DFT results

When the gas-phase dissociative ionization e⁻ + SiH(NH2)3 → SiH(NH2)2 + NH2⁺ + 2 e⁻ is calculated with r2SCAN-D4//ωB97X-D3(BJ) (remark: not checked against measurements), the 0 K thermochemical threshold energy is 15.51 eV. We ran ωB97M-V//r2SCAN+rVV10 on the etch step (*O)2SiF2 + HF(g) + H2O(g) → (*O)SiF3 + *OH + H2O(g) (HF breaking the Si-O back bond, with H2O as the proton's relay; once the site has reacted with 1 HF) on α-cristobalite SiO2(101), θ(F) = 4.9 nm⁻² (1.63 nm² supercell) (remark: r2SCAN+rVV10 missed its lab check on barriers) and found that its intrinsic activation energy (relative to the adsorbed reactant) is 0.76 eV, its transition-state energy relative to the separated reactants is -0.06 eV and its reverse activation energy from the adsorbed products is 0.62 eV. When a surface Ru atom (bonded to 9 Ru, and to Ga of the adsorbate; level with the adsorbate-free surface's top heavy atom; one of 3 alike) beside reacted GaCl3 (split into ClGa (on Ru) and 2 × Cl (on Ru)) on adsorbate-free Ru(0001) (at a coverage of 0.99/nm²) is calculated with PBEsol ΔSCF on r2SCAN+rVV10 geometries (remark: its lab check passed, but had no case like this; other products may be lower), the Ru 3d5/2 core-electron binding energy (CEBE) from EF on a scale anchored to one measured line is 279.62 eV and the Ru 3d5/2 BE shift from the substrate signal is -0.37 eV. We ran PBEsol ΔSCF on r2SCAN+rVV10 geometries on a Cl atom (bonded to Sn) of intact adsorbed SnCl4 on bare RuAl(110) surface (at a coverage of 1.00/nm²) (remark: its lab check passed, but had no case like this; partly dissociated, with a bond stretched by over 18%; at best metastable, as a reacted form is lower; a charge-transfer final state, so the main line may lie higher) and found that its Cl 2p3/2 core-electron binding energy (CEBE) from EF on a scale anchored to one measured line is 198.03 eV. When Sc-doped wurtzite AlN with Sc on 33.3% of cation sites ((0001) layer biaxially strained by +2%, one quasi-random Al32Sc16N48 structure, one polar domain) is calculated with r2SCAN+rVV10 (remark: not checked against measurements), the piezoelectric tensor component e33 is 3.29 C/m2, the piezoelectric tensor component e31 is -0.73 C/m2, the piezoelectric tensor component e15 is -0.12 C/m2 and the e31,eff of a substrate-clamped thin film is -3.39 C/m2. We ran transition-state theory on rev-vdW-DF2//r2SCAN+rVV10 on the reaction [C4H10O3P]H* + HfCl4 → [C4H10O3P]HfCl3* + HCl at a full inhibitor layer of butylphosphonic acid (bound by BuPO3H2 → PC4H10O3* + ½ H2; 5.4 per nm²) on bare W(110) (1.48 nm² cell, gas at 10 Pa) (remark: not checked against measurements; from a constrained structure, not a true saddle; with estimated vibrations) and found that its log10[k(250 °C)/s⁻¹] for the adsorbed precursor state reacting is -19.9. When interstitial B in NiSi in Pnma (under 1 bar each of B2H6 and H2, if no compound forms) is calculated with r2SCAN (remark: not checked against measurements), the log₁₀ solubility of B (B/host atomic ratio) at 100 °C is -22.7, the log₁₀ solubility of B (B/host atomic ratio) at 400 °C is -10.3 and the log₁₀ solubility of B (B/host atomic ratio) at 800 °C is -4.4. We ran rev-vdW-DF2//r2SCAN+rVV10 on the reaction C2H5* → H* + C2H4(g) (β-hydride elimination; the group's β H atom goes to a surface Ga atom that is two bonds from its site) at the two atoms of one dimer (Ga-C2H5 and bare As) on otherwise clean GaAs(001)-c(4×4)α (mid-block dimer, 1.28 nm² periodic cell) (remark: not checked against measurements; a lower path may exist) and found that its activation barrier is 1.61 eV, its reverse activation energy from the adsorbed products is 0.36 eV and its overall barrier height, largest energy difference between any state and a later, higher one, counting desorption is 1.73 eV. We ran PBEsol (partly with r2SCAN force constants) + T-matrix and Boltzmann transport on H on O's site in monoclinic HfO2 in P21/c (threefold O site, charge -1, H relaxed off the site, no free-carrier scattering, 1e20 defects/cm³, averaged over directions) (remark: the same calculation in r2SCAN missed its lab check on dopants that give free carriers; the change in the bonds probably reaches beyond the atoms calculated; the host's anharmonic force constants fit less well than usual; rough, as an atom is too loosely held to be harmonic) and found that its lattice thermal conductivity at 300 K with defect scattering from the mass difference only is 13.1 W/(m·K). When a vacancy of O next to interstitial H in hexagonal La2O3 in P-3m1 (in its lowest form at each charge) is calculated with r2SCAN (remark: the spin is unsure; one charge would lose its carrier to a band; not checked against measurements), the (-2/-3) triple acceptor level above the valence band is 4.25 eV, the pressure coefficient of ε(-2/-3) − EV is 30 meV/GPa and the shift per unit pressure of the (-2/-3) trap depth measured from the conduction band edge, EC − ET is -28 meV/GPa. When a C atom (in C7H12NOZr; bonded to 3 H and N; one of 2 alike) of the adsorbed product of the step O-Zr(C5H5)(NMe2)2* + H2O → O-Zr(C5H5)(NMe2)(OH)* + HNMe2 (earlier: ZrCp(NMe2)3 binds at O-H and loses NMe2 as HNMe2) on hydroxyl-covered monoclinic ZrO2(-111) with a bridging OH density of 4.5 × 10¹⁴ cm⁻² (at a coverage of 0.75/nm²) is calculated with r2SCAN ΔSCF on r2SCAN+rVV10 geometries (remark: not checked against measurements; the product may have lower forms), the shift in C 1s binding energy from that of C bonded to 3 H and N in tris(dimethylamido)cyclopentadienylzirconium vapour is -0.86 eV, the initial-state part of the C 1s shift (relative to C bonded to 3 H and N in gaseous ZrCp(NMe2)3) is 0.35 eV and the final-state (screening) part of the C 1s shift (relative to C bonded to 3 H and N in gaseous ZrCp(NMe2)3) is -1.21 eV. We ran DD-PBE0 + transition-state theory with r2SCAN prefactors on O vacancy in amorphous In–Ga–Zn–O with a cation ratio In:Ga:Zn of 2:1:3 (model 1 (162 atoms/cell)) (remark: a learned potential made the glass; not checked against measurements; corrected for the glass's own relaxation) and found that its Ea of defect diffusion in charge state +2, 100–400 °C is 1.77 eV and its log10 of the diffusion pre-exponential factor D0 in cm²/s, charge state +2, 100 to 400 °C is -1.7. We ran HSE06 on r2SCAN geometries on an O atom (bonded to 1 In, 1 Ga and 2 Zn at 1.98 to 2.17 Å) in non-crystalline In–Ga–Zn oxide with [In]:[Ga]:[Zn] = 1:1:2 (quenched structure 2, no defects) (remark: such values missed their lab check; a learned potential made the glass) and found that its ¹⁷O NMR quadrupolar coupling parameter C_Q is 2.70 MHz. When atomic Cl adsorbed on bare CoSi2(111), ending in a Si-Co-Si trilayer (surface coverage 0.91 /nm²) is calculated with RPBE (remark: not checked against measurements), the adsorption energy E_ads (negative = exothermic) is -2.87 eV and the energy of adsorption from half an isolated Cl2 molecule is -1.57 eV. When polar orthorhombic (Pca21) ZrO2 with Sc on 6.25% of the cation sites and compensating vacancies on 1.56% of the O sites ((111) film with εxx = εyy = -1% in the film plane, one Zr30Sc2O63 SQS supercell, homogeneous reversal via space group Pbcm, O atoms traversing the cation planes) is calculated with LDA (remark: not checked against measurements), the ferroelectric switching barrier is 130.7 meV per formula unit, the end-point energy difference of the switching path (final minus initial) at fixed dopant arrangement is 4.2 meV per formula unit and the ½ΔP on switching, c-axis component is 65.8 μC cm⁻². When the aqueous conversion of [MoO2(HPO4)(H2PO4)(OH)(H2O)]²⁻ (distorted octahedral, singlet, ligand bound by 2 phosphoryl O, protonated at phosphoryl O ×3) to [MoO2(HPO4)(H2PO4)(OH)]²⁻ (square pyramidal, singlet, ligand bound by 2 phosphoryl O, protonated at phosphoryl O ×3) (balanced by liquid water; ligand, in any protonation state: phosphate) is calculated with LC-ωPBE-D3(BJ)/SMD//B3LYP-D4 with no outer waters (remark: not checked against measurements), the standard Gibbs energy change at 25 °C is -1.3 kJ mol⁻¹.